First-principles data

bcc Na (-2.25% biaxial strain in the (111) plane, other dimensions held) was studied in PBEsol, where its electrical resistivity at 300 K equals 3.0 μΩ cm. In experiments on unstrained Na (Im-3m), the resistivity is 4.76 μΩ cm (printed as conductivity). F6HgRb2Zn [Fm-3m, no. 225] was studied in HSE06, where its theoretical minimum vertical band gap equals 3.686 eV. Within rVV10, LaNi2 [Fd-3m] (on the lattice of LaRh2) is found to have a density of electronic states g(E) within roughly 0.2 eV on either side of the Fermi level of 0.613 states/eV per atom and a largest on-site spin moment of 0.000 μB. NTi4 [Pm-3m, no. 221] was studied in PBEsol, where its compression modulus equals 170 GPa.